{"formula": "Pca2₁ HfO2 with 6.25% Dy on cation sites, compensated by vacancies on 1.56% of O sites", "case": "no applied stress, random alloy modelled by one Hf30Dy2O63 SQS, single-domain, axis convention: 1 the longest axis, 3 parallel to P on the fluorite-referenced branch", "xc": "r2SCAN+rVV10", "remark": "not checked against measurements", "elastic constant C11 [GPa]": 388, "elastic constant C22 [GPa]": 396, "elastic constant C33 [GPa]": 390, "elastic constant C23 [GPa]": 130, "elastic constant C13 [GPa]": 119, "elastic constant C12 [GPa]": 153}
{"formula": "polar Pca2₁ phase of Hf0.5Zr0.5O2 with 12.5 cat.% C", "case": "no applied stress, random alloy modelled by one Hf14Zr14C4O64 SQS, single-domain, axis convention: 1 the longest axis, 3 parallel to P on the fluorite-referenced branch", "xc": "r2SCAN+rVV10", "remark": "not checked against measurements", "elastic constant C11 [GPa]": 289, "elastic constant C22 [GPa]": 302, "elastic constant C33 [GPa]": 323, "elastic constant C23 [GPa]": 107, "elastic constant C13 [GPa]": 100, "elastic constant C12 [GPa]": 115}
{"formula": "Mg-V co-doped wurtzite AlN with 4.17% Mg and 2.08% V on the cation sites", "case": "stress-free, Al45Mg2VN48 SQS supercell, one configuration, monodomain", "xc": "DFT (PBEsol)", "remark": "not checked against measurements", "elastic constant C11 [GPa]": 362, "elastic constant C12 [GPa]": 135, "elastic constant C13 [GPa]": 108, "elastic constant C33 [GPa]": 329, "elastic constant C44 [GPa]": 106}
{"formula": "wurtzite GaN with Fe on 25% of the cation sites", "case": "stress-free, one quasi-random Ga36Fe12N48 cell, single domain", "xc": "r2SCAN+rVV10", "remark": "not checked against measurements; the gap is narrow, which makes responses unsure; an electronic state is unsure", "elastic constant C11 [GPa]": 329, "elastic constant C12 [GPa]": 142, "elastic constant C13 [GPa]": 115, "elastic constant C33 [GPa]": 355, "elastic constant C44 [GPa]": 83}
{"formula": "polar Pca2₁ phase of HfO2 with 6.25 cat.% Ti", "case": "(001)-oriented film, ε = -2% (biaxial), one Hf30Ti2O64 special quasirandom structure, monodomain, x1 along the long cell axis, x3 along P referenced to fluorite", "xc": "DFT (PBEsol)", "remark": "not checked against measurements", "elastic constant C11 [GPa]": 455, "elastic constant C22 [GPa]": 405, "elastic constant C33 [GPa]": 418, "elastic constant C23 [GPa]": 150, "elastic constant C13 [GPa]": 140, "elastic constant C12 [GPa]": 197}
{"formula": "Y-substituted wurtzite Al0.67Sc0.33N (16.7% cation-site substitution)", "case": "(0001) film, biaxial strain ε = -2%, one Al24Sc16Y8N48 quasirandom cell, no domain walls", "xc": "r2SCAN meta-GGA", "remark": "not checked against measurements", "elastic constant C11 [GPa]": 262, "elastic constant C12 [GPa]": 151, "elastic constant C13 [GPa]": 131, "elastic constant C33 [GPa]": 201, "elastic constant C44 [GPa]": 78}
{"formula": "polar Pca2₁ phase of ZrO2 with 12.5 cat.% Ce", "case": "(001)-oriented film, ε = -2% (biaxial), one Zr28Ce4O64 special quasirandom structure, monodomain, x1 along the long cell axis, x3 along P referenced to fluorite", "xc": "r2SCAN meta-GGA", "remark": "not checked against measurements", "elastic constant C11 [GPa]": 399, "elastic constant C22 [GPa]": 386, "elastic constant C33 [GPa]": 406, "elastic constant C23 [GPa]": 152, "elastic constant C13 [GPa]": 137, "elastic constant C12 [GPa]": 181}
{"formula": "Sc-substituted wurtzite AlN (33.3% cation-site substitution)", "case": "(0001) film, biaxial strain ε = -3%, one Al32Sc16N48 quasirandom cell, no domain walls", "xc": "DFT-LDA", "remark": "not checked against measurements", "elastic constant C11 [GPa]": 332, "elastic constant C12 [GPa]": 174, "elastic constant C13 [GPa]": 147, "elastic constant C33 [GPa]": 277, "elastic constant C44 [GPa]": 76}